DFT results

* Lu₂CBi (#194): r2SCAN mean atomic volume 20.9 A^3/atom